Calculated properties

Np$_2$Rb$_3$Se$_6$Tl (space group C2/m, monoclinic) by r2SCAN+rVV10 => Rb 4p orbital occupancy per atom 6.0, DOS-weighted average of E − E$_{VBM}$ over occupied Rb 4p states -11.10 eV, Tl 6s orbital occupancy per atom 1.9, DOS-weighted average of E − E$_{VBM}$ over occupied Tl 6s states -4.09 eV, Tl 6p orbital occupancy per atom 1.1, Np 6d orbital occupancy per atom 2.3
GaSnBr3 (space group R3c) by r2SCAN+rVV10 => Ga 4s orbital occupancy per atom 1.9, DOS-weighted average of E − E$_{VBM}$ over occupied Ga 4s states -2.83 eV, Ga 4p orbital occupancy per atom 0.9, Sn 5s orbital occupancy per atom 1.9, DOS-weighted average of E − E$_{VBM}$ over occupied Sn 5s states -4.92 eV, Sn 5p orbital occupancy per atom 1.5
C$_{20}$H$_{12}$N$_2$O$_8$ (space group P-1, triclinic) by r2SCAN+rVV10 => N 2p orbital occupancy per atom 2.9, DOS-weighted average of E − E$_{VBM}$ over occupied N 2p states -7.00 eV
As$_3$Pt$_4$Sr$_2$ (space group I-4m2, tetragonal) by r²SCAN => Pt 5d orbital occupancy per atom 9.1, DOS-weighted average of E − E$_F$ over occupied Pt 5d states -3.22 eV, As 4s orbital occupancy per atom 1.7, DOS-weighted average of E − E$_F$ over occupied As 4s states -11.86 eV, As 4p orbital occupancy per atom 3.8, DOS-weighted average of E − E$_F$ over occupied As 4p states -4.20 eV
C$_4$H$_{12}$BKO$_{12}$Sr (space group P1, triclinic) by r2SCAN+rVV10 => C 2p orbital occupancy per atom 2.2, DOS-weighted average of E − E$_{VBM}$ over occupied C 2p states -5.66 eV, O 2p orbital occupancy per atom 4.9, DOS-weighted average of E − E$_{VBM}$ over occupied O 2p states -3.40 eV
Br$_5$Rb$_2$Sb (space group I4mm, tetragonal) by r2SCAN+rVV10 => Rb 4p orbital occupancy per atom 6.0, DOS-weighted average of E − E$_{VBM}$ over occupied Rb 4p states -9.83 eV, Sb 5s orbital occupancy per atom 1.9, DOS-weighted average of E − E$_{VBM}$ over occupied Sb 5s states -7.63 eV, Sb 5p orbital occupancy per atom 2.3, Br 4p orbital occupancy per atom 5.5
SbSnTe$_4$ (space group C2/m, monoclinic) by r2SCAN+rVV10 => Sn 5s orbital occupancy per atom 1.6, DOS-weighted average of E − E$_F$ over occupied Sn 5s states -7.13 eV, Sn 5p orbital occupancy per atom 2.3, Sb 5s orbital occupancy per atom 1.8, DOS-weighted average of E − E$_F$ over occupied Sb 5s states -9.13 eV, Sb 5p orbital occupancy per atom 2.9
GaInPd$_2$Sr (space group P4/nmm, tetragonal) by r²SCAN => Ga 4s orbital occupancy per atom 1.4, DOS-weighted average of E − E$_F$ over occupied Ga 4s states -6.54 eV, Ga 4p orbital occupancy per atom 2.3, DOS-weighted average of E − E$_F$ over occupied Ga 4p states -2.61 eV
BrF$_3$Th (space group Pnma, orthorhombic) by r²SCAN => Th 6d orbital occupancy per atom 1.2, DOS-weighted average of E − E$_{VBM}$ over occupied Th 6d states -4.64 eV, Th 5f orbital occupancy per atom 0.5, DOS-weighted average of E − E$_{VBM}$ over occupied Th 5f states -3.84 eV, Br 4p orbital occupancy per atom 5.3, DOS-weighted average of E − E$_{VBM}$ over occupied Br 4p states -1.03 eV
PtCd (space group P4/mmm) by r²SCAN => Pt 5d orbital occupancy per atom 9.4, DOS-weighted average of E − E$_F$ over occupied Pt 5d states -2.82 eV, Cd 4d orbital occupancy per atom 10, DOS-weighted average of E − E$_F$ over occupied Cd 4d states -9.01 eV
C$_{10}$H$_{13}$Cl$_3$CoN$_4$ (space group Cc, monoclinic) by r2SCAN+rVV10 => H 1s orbital occupancy per atom 0.6, DOS-weighted average of E − E$_{VBM}$ over occupied H 1s states -6.89 eV, Cl 3p orbital occupancy per atom 5.6, DOS-weighted average of E − E$_{VBM}$ over occupied Cl 3p states -2.57 eV
As$_2$EuZr (space group R-3m, rhombohedral) by r²SCAN => Eu 5d orbital occupancy per atom 1.8, Eu 4f orbital occupancy per atom 6.8, DOS-weighted average of E − E$_F$ over occupied Eu 4f states -0.29 eV, Zr 4d orbital occupancy per atom 2.8, As 4s orbital occupancy per atom 1.5, DOS-weighted average of E − E$_F$ over occupied As 4s states -10.68 eV
Al$_2$BaGe$_2$La (space group P-3m1, trigonal) by r²SCAN => Ba 5p orbital occupancy per atom 6.0, DOS-weighted average of E − E$_F$ over occupied Ba 5p states -13.73 eV, La 5d orbital occupancy per atom 2.2, DOS-weighted average of E − E$_F$ over occupied La 5d states -2.00 eV, La 4f orbital occupancy per atom 0.1, DOS-weighted average of E − E$_F$ over occupied La 4f states -1.80 eV
B$_4$MnTb (space group Pbam, orthorhombic) by r²SCAN => Tb 5d orbital occupancy per atom 2.1, DOS-weighted average of E − E$_F$ over occupied Tb 5d states -4.13 eV, Mn 3d orbital occupancy per atom 5.6, DOS-weighted average of E − E$_F$ over occupied Mn 3d states -2.71 eV, B 2p orbital occupancy per atom 2.5, DOS-weighted average of E − E$_F$ over occupied B 2p states -4.48 eV
NbCoRu2 (space group Amm2) by r²SCAN => Nb 4d orbital occupancy per atom 4.2, DOS-weighted average of E − E$_F$ over occupied Nb 4d states -2.70 eV, Co 3d orbital occupancy per atom 7.7, DOS-weighted average of E − E$_F$ over occupied Co 3d states -2.28 eV, Ru 4d orbital occupancy per atom 7.3, DOS-weighted average of E − E$_F$ over occupied Ru 4d states -2.68 eV
SrAgGa2Al (space group I-4m2) by r²SCAN => Al 3p orbital occupancy per atom 2.3, DOS-weighted average of E − E$_F$ over occupied Al 3p states -3.20 eV
Ga$_2$Ta$_2$V (space group P4/mbm, tetragonal) by r²SCAN => Ta 5d orbital occupancy per atom 4.1, DOS-weighted average of E − E$_F$ over occupied Ta 5d states -2.14 eV, V 3d orbital occupancy per atom 3.8, DOS-weighted average of E − E$_F$ over occupied V 3d states -1.23 eV, Ga 4s orbital occupancy per atom 1.0, DOS-weighted average of E − E$_F$ over occupied Ga 4s states -7.44 eV
Ge$_2$LaNiRh (space group P4/nmm, tetragonal) by r²SCAN => Rh 4d orbital occupancy per atom 8.3, DOS-weighted average of E − E$_F$ over occupied Rh 4d states -2.84 eV, Ge 4s orbital occupancy per atom 1.4, DOS-weighted average of E − E$_F$ over occupied Ge 4s states -8.97 eV, Ge 4p orbital occupancy per atom 2.8, DOS-weighted average of E − E$_F$ over occupied Ge 4p states -3.34 eV
CuHP2O6 (space group C2/c, no. 15) by r2SCAN+rVV10 => O 2p orbital occupancy per atom 4.7, DOS-weighted average of E − E$_{VBM}$ over occupied O 2p states -6.07 eV
Hf3Rh2Pd2 (space group C2/m) by r²SCAN => Hf 5d orbital occupancy per atom 2.9, DOS-weighted average of E − E$_F$ over occupied Hf 5d states -3.07 eV, Rh 4d orbital occupancy per atom 8.3, DOS-weighted average of E − E$_F$ over occupied Rh 4d states -3.22 eV, Pd 4d orbital occupancy per atom 9.2, DOS-weighted average of E − E$_F$ over occupied Pd 4d states -3.67 eV
NiCu3 (space group Pm-3m) by r²SCAN => Ni 3d orbital occupancy per atom 9.0, DOS-weighted average of E − E$_F$ over occupied Ni 3d states -1.24 eV, Cu 3d orbital occupancy per atom 9.8, DOS-weighted average of E − E$_F$ over occupied Cu 3d states -2.87 eV
Na$_2$Pb$_3$PuSe$_6$ (space group C2/m, monoclinic) by r2SCAN+rVV10 => Pb 6s orbital occupancy per atom 1.9, DOS-weighted average of E − E$_{VBM}$ over occupied Pb 6s states -7.01 eV, Pb 6p orbital occupancy per atom 1.6, Pu 6d orbital occupancy per atom 2.4, Pu 5f orbital occupancy per atom 5.1, DOS-weighted average of E − E$_{VBM}$ over occupied Pu 5f states -1.39 eV
F$_3$InMn (space group P-1, triclinic) by r2SCAN+U+rVV10 => Mn 3d orbital occupancy per atom 5.1, DOS-weighted average of E − E$_{VBM}$ over occupied Mn 3d states -3.36 eV, In 5s orbital occupancy per atom 1.6, DOS-weighted average of E − E$_{VBM}$ over occupied In 5s states -2.73 eV, In 5p orbital occupancy per atom 0.7, DOS-weighted average of E − E$_{VBM}$ over occupied In 5p states -4.17 eV
EuFrSb (space group P4/nmm, tetragonal) by r2SCAN+rVV10 => Eu 5d orbital occupancy per atom 1.4, Eu 4f orbital occupancy per atom 6.9, DOS-weighted average of E − E$_{VBM}$ over occupied Eu 4f states -0.10 eV, Sb 5s orbital occupancy per atom 1.6, DOS-weighted average of E − E$_{VBM}$ over occupied Sb 5s states -8.58 eV, Sb 5p orbital occupancy per atom 4.2